formula	space group	case	theory	remark	mean electron effective mass [m_e]
AsBaO₆SbSr	No. 8	-	PBEsol	doubtful	0.30
Be₅MgS₄Te₂	No. 156	-	HSE06	-	0.59
Mg₂S₃TeZn₂	No. 156	-	SCAN+rVV10	-	0.20
BaSe2S	Cc	-	r²SCAN	doubtful: it relaxed to a cell whose proportions differ from the given one's by over 8%	1.59
BaTa₂F₆ (barium tantalum fluoride)	No. 162	-	r²SCAN+D3(BJ)-ATM	-	0.24
Cd₅SSe₃Te₂Zn	No. 8	-	r²SCAN	-	0.11
Ba₄Br₅Sb	No. 71	-	PBEsol	-	0.43
Ag₂Cs₂KP₂Rb	No. 6	-	PBEsol	doubtful	0.37
Rb₂PdF₆ (rubidium palladium fluoride)	No. 164	-	HLE16	doubtful	7.67
K2CdO2	I4/mmm	-	r²SCAN	-	0.74
ordered Mg₀.₇₅Zn₀.₂₅Se	No. 166	-	optB86b-vdW	-	0.26
HLaSe₂	No. 11	-	PBEsol+D3(BJ)	-	1.42
Bi₂SSb₂SeTe₄	No. 10	-	r²SCAN+D3(BJ)	-	0.10
TlGa₂AlAs₄ (thallium gallium aluminum arsenide)	No. 121	-	r²SCAN	-	0.04
CMgN₂	No. 166	P = 16 GPa	GLLB-SC	doubtful: the differences between the cells may be largely numerical noise or rounding	1.07
TlIn3H4S4	P1	-	LDA	-	0.28
Ag₂CdO₄Si	No. 121	-	N12	-	0.29
Cl₃FRb₂V	No. 71	-	r²SCAN	not the ground state; doubtful	1.01
Ba2SbBr	R-3m	-	mBEEF	-	0.49
KAlSnO4	I-4	-	PBEsol	-	0.50
ordered Cd₀.₈Mg₀.₂S	No. 160	-	PBEsol	-	0.14
SSbScSeTe	No. 8	-	AK13	-	0.98
C₂LiLuO₆	No. 148	-	PBEsol	-	1.01
Na₂ZrCl₆ (sodium zirconium chloride)	No. 148	-	r²SCAN+D3(BJ)	doubtful	3.49
Sc₂YN₃ (scandium yttrium nitride)	No. 11	-	r²SCAN+rVV10	doubtful	0.23
Ba₂BrClMgS₂	No. 107	-	HSE06	-	0.75
Ba2TiPbO6	Amm2	-	PBEsol	doubtful: two programs disagree under PBEsol	0.56
Cl₄Fr₅H	No. 87	-	r²SCAN	-	0.62
CaSr2As2	P-3m1	-	GLLB-SC	-	0.46
Hf-Au-Ga compound HfAuGa	No. 216	-	r²SCAN	-	0.42
LiCuGa₂O₄ (lithium copper gallium oxide)	No. 187	-	PBEsol+U	-	0.34
Cd₂SiTe₄	No. 121	-	r²SCAN+D4	doubtful	0.84